Calculated properties

r2SCAN meta-GGA run on gallium zinc oxide (amorphous, 2 Ga per 1 Zn), Ga atom (bonded to 4 O; 3.06 Å from the defect) at an O vacancy holding one H (charge +1; as H on metal; the missing O was bonded to 2 Ga and 1 Zn; nearest metals Ga at 1.6 Å, Zn at 2.4 Å, Ga at 2.4 Å, Ga at 3.1 Å and Ga at 3.1 Å) (remark: not checked against measurements; a learned potential made the glass; without the cell's charged background, about 0.2 eV higher per unit of positive charge; with the core hole its sign may differ) finished: Ga 1s BE shift (initial state only) vs. mean Ga BE of the defect-free film = 0.20 eV, Ga 1s binding energy shift without final-state effects, relative to the same atom in the absence of the defect = 0.12 eV
r2SCAN meta-GGA run on indium gallium oxide (amorphous, 1 In per 1 Ga), Ga atom (bonded to 4 O; 3.83 Å from the defect) at interstitial H (charge +1; as a hydroxyl; nearest metals In at 2.4 Å, Ga at 2.4 Å, Ga at 2.5 Å, In at 2.6 Å and In at 3.8 Å) (remark: not checked against measurements; a learned potential made the glass; without the cell's charged background, about 0.2 eV higher per unit of positive charge; with the core hole its sign may differ) finished: Ga 1s BE shift (initial state only) vs. mean Ga BE of the defect-free film = -0.01 eV, Ga 1s binding energy shift without final-state effects, relative to the same atom in the absence of the defect = 0.10 eV
r2SCAN meta-GGA run on amorphous oxide with a metal composition of In:Ga:Zn = 1:2:1, Ga atom (bonded to 4 O; 2.37 Å from the defect) at interstitial H (charge -1; as a hydroxyl; nearest metals Ga at 2.4 Å, Ga at 2.5 Å, In at 3.1 Å, Ga at 3.3 Å and Ga at 3.3 Å) (remark: not checked against measurements; a learned potential made the glass; metals trap two of the electrons, and in HSE06 such forms are almost never as stable as charge +1; includes a lasting rearrangement of the glass; without the cell's charged background, about 0.2 eV higher per unit of positive charge; with the core hole its sign may differ) finished: Ga 1s BE shift (initial state only) vs. mean Ga BE of the defect-free film = 0.84 eV, Ga 1s binding energy shift without final-state effects, relative to the same atom in the absence of the defect = 0.29 eV
r2SCAN meta-GGA run on amorphous In-Ga-Zn oxide (In:Ga:Zn = 1:1:2), Ga atom (bonded to 5 O; to 4 O without the defect; 3.44 Å from the defect) at an O vacancy (charge +2; the missing O was bonded to 4 Zn; nearest metals Zn at 1.9 Å, Zn at 2.2 Å, Zn at 2.4 Å, Zn at 2.7 Å and Zn at 2.9 Å) (remark: not checked against measurements; a learned potential made the glass; without the cell's charged background, about 0.2 eV higher per unit of positive charge; with the core hole its sign may differ) finished: Ga 1s BE shift (initial state only) vs. mean Ga BE of the defect-free film = 0.45 eV, Ga 1s binding energy shift without final-state effects, relative to the same atom in the absence of the defect = 0.27 eV
r2SCAN meta-GGA run on amorphous Ga2O3, Ga atom (with a share of the trapped electrons; neighbours O at 1.86, 1.88 and 2.12 Å; nearest metal Ga at 2.37 Å; 1.75 Å from the defect) at an O vacancy with one H 3.0 Å away (charge -1; as H on metal; the missing O was bonded to 3 Ga; the metals nearest to the vacant site are Ga at 1.0 Å, Ga at 1.8 Å, Ga at 2.5 Å, Ga at 3.0 Å and Ga at 3.2 Å) (remark: not checked against measurements; a learned potential made the glass; metals trap two of the electrons; includes a lasting rearrangement of the glass; without the cell's charged background, about 0.2 eV higher per unit of positive charge; with the core hole its sign may differ) finished: Ga 1s BE shift (initial state only) vs. mean Ga BE of the defect-free film = 0.07 eV, Ga 1s binding energy shift without final-state effects, relative to the same atom in the absence of the defect = 0.32 eV
r2SCAN meta-GGA run on amorphous oxide with a metal composition of In:Ga:Zn = 1:4:1, Ga atom (bonded to 4 O; 3.52 Å from the defect) at an O vacancy (charge 0; the missing O was bonded to 3 Ga; nearest metals Ga at 1.2 Å, Ga at 1.7 Å, Ga at 3.0 Å, Zn at 3.1 Å and Ga at 3.5 Å) (remark: not checked against measurements; a learned potential made the glass; with the core hole its sign may differ) finished: Ga 1s BE shift (initial state only) vs. mean Ga BE of the defect-free film = 0.00 eV, Ga 1s binding energy shift without final-state effects, relative to the same atom in the absence of the defect = 0.07 eV
r2SCAN meta-GGA run on gallium zinc oxide (amorphous, 5 Ga per 1 Zn), Ga atom (bonded to 4 O; 3.55 Å from the defect) at an O vacancy holding one H (charge -1; as H on metal; the missing O was bonded to 3 Ga; nearest metals Ga at 1.6 Å, Ga at 1.7 Å, Ga at 2.1 Å, Ga at 3.2 Å and Ga at 3.6 Å) (remark: not checked against measurements; a learned potential made the glass; metals trap two of the electrons; without the cell's charged background, about 0.2 eV higher per unit of positive charge; with the core hole its sign may differ) finished: Ga 1s BE shift (initial state only) vs. mean Ga BE of the defect-free film = -0.20 eV, Ga 1s binding energy shift without final-state effects, relative to the same atom in the absence of the defect = -0.02 eV
r2SCAN meta-GGA run on gallium zinc oxide (amorphous, 1 Ga per 1 Zn), Ga atom (bonded to 4 O; 3.70 Å from the defect) at an O vacancy with one H 2.4 Å away (charge -1; as H on metal; the missing O was bonded to 1 Ga and 2 Zn; the metals nearest to the vacant site are Ga at 1.4 Å, Zn at 1.6 Å, Zn at 1.7 Å, Ga at 3.3 Å and Ga at 3.4 Å) (remark: not checked against measurements; a learned potential made the glass; metals trap two of the electrons; without the cell's charged background, about 0.2 eV higher per unit of positive charge; with the core hole its sign may differ) finished: Ga 1s BE shift (initial state only) vs. mean Ga BE of the defect-free film = -0.29 eV, Ga 1s binding energy shift without final-state effects, relative to the same atom in the absence of the defect = -0.21 eV
r2SCAN meta-GGA run on indium gallium oxide (amorphous, 1 In per 2 Ga), Ga atom (bonded to 5 O; to 4 O without the defect; 3.91 Å from the defect) at interstitial H (charge -1; as H on metal; nearest metals Ga at 1.7 Å, In at 1.9 Å, Ga at 3.0 Å, Ga at 3.3 Å and In at 3.3 Å) (remark: not checked against measurements; a learned potential made the glass; usually not the lowest form at this charge; without the cell's charged background, about 0.2 eV higher per unit of positive charge; with the core hole its sign may differ) finished: Ga 1s BE shift (initial state only) vs. mean Ga BE of the defect-free film = -0.20 eV, Ga 1s binding energy shift without final-state effects, relative to the same atom in the absence of the defect = -0.15 eV
r2SCAN meta-GGA run on gallium zinc oxide (amorphous, 1 Ga per 2 Zn), Ga atom (bonded to 5 O; 3.07 Å from the defect) at an O vacancy holding two H (charge +2; as one H on metal and a hydroxyl; the missing O was bonded to 4 Zn; nearest metals Zn at 1.8 Å, Zn at 1.9 Å, Zn at 2.1 Å, Zn at 2.4 Å and Zn at 3.4 Å) (remark: not checked against measurements; a learned potential made the glass; without the cell's charged background, about 0.2 eV higher per unit of positive charge; with the core hole its sign may differ) finished: Ga 1s BE shift (initial state only) vs. mean Ga BE of the defect-free film = 0.06 eV, Ga 1s binding energy shift without final-state effects, relative to the same atom in the absence of the defect = -0.12 eV
r2SCAN meta-GGA run on indium gallium oxide (amorphous, 1 In per 5 Ga), Ga atom (bonded to 5 O; to 4 O without the defect; 3.44 Å from the defect) at interstitial H (charge -1; as a hydroxyl; nearest metals Ga at 2.3 Å, Ga at 2.5 Å, Ga at 2.6 Å, Ga at 2.7 Å and Ga at 2.7 Å) (remark: not checked against measurements; a learned potential made the glass; metals trap two of the electrons, and in HSE06 such forms are almost never as stable as charge +1; includes a lasting rearrangement of the glass; without the cell's charged background, about 0.2 eV higher per unit of positive charge; with the core hole its sign may differ) finished: Ga 1s BE shift (initial state only) vs. mean Ga BE of the defect-free film = 0.03 eV, Ga 1s binding energy shift without final-state effects, relative to the same atom in the absence of the defect = 0.04 eV
r2SCAN meta-GGA run on gallium zinc oxide (amorphous, 1 Ga per 5 Zn), Ga atom (bonded to 4 O; 3.56 Å from the defect) at interstitial H (charge -1; as H on metal; nearest metals Zn at 1.6 Å, Zn at 1.7 Å, Ga at 3.3 Å, Zn at 3.4 Å and Zn at 3.5 Å) (remark: not checked against measurements; a learned potential made the glass; usually not the lowest form at this charge; includes a lasting rearrangement of the glass; without the cell's charged background, about 0.2 eV higher per unit of positive charge; with the core hole its sign may differ) finished: Ga 1s BE shift (initial state only) vs. mean Ga BE of the defect-free film = 0.45 eV, Ga 1s binding energy shift without final-state effects, relative to the same atom in the absence of the defect = 0.14 eV
r2SCAN meta-GGA run on indium gallium oxide (amorphous, 3 In per 1 Ga), Ga atom (bonded to 4 O; 3.24 Å from the defect) at interstitial H (charge -1; as a hydroxyl; nearest metals In at 2.6 Å, In at 2.6 Å, In at 3.0 Å, In at 3.0 Å and Ga at 3.2 Å) (remark: not checked against measurements; a learned potential made the glass; it may ionize in a larger cell; metals trap two of the electrons, and in HSE06 such forms are almost never as stable as charge +1; includes a lasting rearrangement of the glass; without the cell's charged background, about 0.2 eV higher per unit of positive charge; with the core hole its sign may differ) finished: Ga 1s BE shift (initial state only) vs. mean Ga BE of the defect-free film = 0.10 eV, Ga 1s binding energy shift without final-state effects, relative to the same atom in the absence of the defect = 0.19 eV
r2SCAN meta-GGA run on amorphous oxide with a metal composition of In:Ga:Zn = 4:1:1, Ga atom (bonded to 4 O; 3.18 Å from the defect) at interstitial H (charge -1; as a hydroxyl; nearest metals Zn at 2.4 Å, In at 2.7 Å, In at 3.1 Å, Ga at 3.1 Å and Ga at 3.2 Å) (remark: not checked against measurements; a learned potential made the glass; it may ionize in a larger cell; metals trap two of the electrons, and in HSE06 such forms are almost never as stable as charge +1; includes a lasting rearrangement of the glass; without the cell's charged background, about 0.2 eV higher per unit of positive charge; with the core hole its sign may differ) finished: Ga 1s BE shift (initial state only) vs. mean Ga BE of the defect-free film = -0.21 eV, Ga 1s binding energy shift without final-state effects, relative to the same atom in the absence of the defect = -0.01 eV
r2SCAN meta-GGA run on amorphous InGaZnO4 (cooled at 3 K/ps), Ga atom (bonded to 5 O; 3.75 Å from the defect) at an O vacancy with one H 2.2 Å away (charge -1; as H on metal; the missing O was bonded to 2 Ga and 1 Zn; the metals nearest to the vacant site are Ga at 1.6 Å, Ga at 1.6 Å, Zn at 2.1 Å, Ga at 3.2 Å and Zn at 3.4 Å) (remark: not checked against measurements; a learned potential made the glass; metals trap two of the electrons, and in HSE06 such forms are almost never as stable as charge +1; without the cell's charged background, about 0.2 eV higher per unit of positive charge; with the core hole its sign may differ) finished: Ga 1s BE shift (initial state only) vs. mean Ga BE of the defect-free film = -0.37 eV, Ga 1s binding energy shift without final-state effects, relative to the same atom in the absence of the defect = -0.32 eV
r2SCAN meta-GGA run on amorphous In-Ga-Zn oxide (In:Ga:Zn = 3:2:1), Ga atom (bonded to 5 O; 2.96 Å from the defect) at interstitial H (charge -1; as a hydroxyl; nearest metals In at 2.6 Å, In at 2.6 Å, Ga at 2.7 Å, In at 2.7 Å and Ga at 3.0 Å) (remark: not checked against measurements; a learned potential made the glass; it may ionize in a larger cell; metals trap two of the electrons, and in HSE06 such forms are almost never as stable as charge +1; without the cell's charged background, about 0.2 eV higher per unit of positive charge; with the core hole its sign may differ) finished: Ga 1s BE shift (initial state only) vs. mean Ga BE of the defect-free film = 0.21 eV, Ga 1s binding energy shift without final-state effects, relative to the same atom in the absence of the defect = 0.02 eV